Computed values

Mg5NbRh6 in Cmmm, interstitial He by r2SCAN -> He-induced change in net cell magnetic moment (one atom added) 0.00 μ_B
Sr3Ir2O9 in R-3c by r2SCAN -> ρ 7.21 g/cm^3, energy above the convex hull of competing phases 26 meV/atom, cohesive energy Ec 5.09 eV per atom
AlGaSrTe4(210) in P4/nbm by r2SCAN+rVV10 -> surface energy 0.45 J m⁻²
Cu2GeTeSe2(100) in Imm2 by r2SCAN+rVV10 -> IP 5.06 eV
Nb3Ge2(0001) in P63/mcm by r2SCAN -> surface energy 1.69 J m⁻²
Ni6NbSc(0001) in P63/mmc, slab: large by RPBE -> hydrogen adsorption energy calculated with the RPBE functional -0.743 eV, CO adsorption energy (RPBE) -1.91 eV, RPBE adsorption energy of H relative to that of CO 1.17 eV
PtNi5 in Cmmm by r2SCAN -> bulk modulus B 220 GPa
In4GeS3 in I4/mmm, (105) surface by r2SCAN -> surface energy 0.41 J m⁻²
2H-MoTe2(0001) by r2SCAN+D4 -> IP 5.00 eV [experiment: ionisation energy = 4.9 eV ((0001) face, photoemission)]
monoclinic Pt3Si(110) by RPBE -> oxygen adsorption energy calculated with the RPBE functional 0.95 eV, carbon adsorption energy calculated with the RPBE functional 2.89 eV, DFT-RPBE ΔΔE_ads(C − O) 1.94 eV
Ni6VGe in P4/mmm by r2SCAN -> shear modulus 76 GPa, elastic modulus 204 GPa
Ti6N in P-31m, point defect O_i by r2SCAN -> O–host binding energy for a single guest atom 6.14 eV, relaxation volume of one O interstitial 2.3 Å3, O-induced change in net cell magnetic moment (one atom added) 0.00 μ_B